gas-phase dissociation BMe(NH2) → B(NH2) + CH3 | ωB97M-V//ωB97X-D3(BJ) (remark: not checked against measurements) | bond dissociation energy at 0 K 2.84 eV